DFT results

monoclinic ZrO2 (P21/c), Al on Zr's site next to Cl on O's site, charge -1, spin 1/2, on the O site with 3 Zr at a mean 2.09 Å, about C1 symmetry, nucleus: Zr with 7 O at 2.05 to 2.31 Å, 5.65 Å from the atom with the most spin
functional: HSE06
remark: hardly checked against measurements for such a metal; the orbital term is left out, and may be large; the isotropic part lacks core polarization
Zr-91 spin-dipolar hyperfine constant A_dip (A∥ = A_iso + 2A_dip): 0.41 MHz

ordered Hf₀.₅Zr₀.₅O₂ (Pc), C_O-F_O, polar orthorhombic phase, Hf and Zr in alternate (001) planes, charge -2, spin 1/2, on the O site with 1 Hf and 2 Zr at a mean 2.11 Å and the O site with 2 Hf and 2 Zr at a mean 2.19 Å, about C1 symmetry, nucleus: Zr with 6 O at 2.11 to 2.43 Å and 1 F at 2.14 Å, with the most spin
functional: HSE06
remark: hardly checked against measurements for such a metal; the orbital term is left out, and may be large; the isotropic part lacks core polarization
Zr-91 spin-dipolar hyperfine constant A_dip (A∥ = A_iso + 2A_dip): -12.5 MHz